CdAg (P-6m2), (11-20)-oriented surface, 10.5 Å film
functional: MACE-MPA-0 (machine-learned potential)
surface formation energy: 0.66 J m⁻²

Ga2SeS (P-6m2)
functional: LDA
computed band gap Eg: 0.99 eV

Hg9Zn9P2S16 (Cm), far pair
functional: r2SCAN
minimum distance between the two phosphorus atoms: 7.046 Å

NaLuO2 (I41/amd), (001)-oriented surface, 7.5 Å film
functional: HSE06
computed band gap Eg: 4.05 eV